r2SCAN+rVV10//rev-vdW-DF2 predicts that the net process consuming one Ru(CH2CHCHCH2)(CO)3(g) and 3/4 CH3CH(CH3)OH(g) and producing 3/4 CH3C(CH2)OH(g), 1/4 CH2CHCHCH2(g) and 3 CH2CO(g) per atom of solid Ru deposited (remark: this method missed its lab check, putting depositions too far uphill) has a ΔE_elec of reaction of 3.69 eV, a free energy of reaction, ΔGr, at 200 °C and a partial pressure of 1 bar for each gas of 1.66 eV, a free energy of reaction, ΔGr, at 300 °C and a partial pressure of 1 bar for each gas of 1.29 eV and a free energy of reaction, ΔGr, at 400 °C and a partial pressure of 1 bar for each gas of 0.93 eV.
optB88-vdW//rev-vdW-DF2 gives the reaction MoHCp(CO)3(g) + 5 O2(g) → Mo(s) + 5 CO2(g) + 3 CO(g) + 3 H2(g) (remark: this method missed its lab check, putting depositions too far uphill) a ΔE_elec of reaction of -17.65 eV, a free energy of reaction, ΔGr, at 200 °C and a partial pressure of 1 bar for each gas of -21.10 eV, a free energy of reaction, ΔGr, at 300 °C and a partial pressure of 1 bar for each gas of -21.73 eV and a free energy of reaction, ΔGr, at 400 °C and a partial pressure of 1 bar for each gas of -22.36 eV.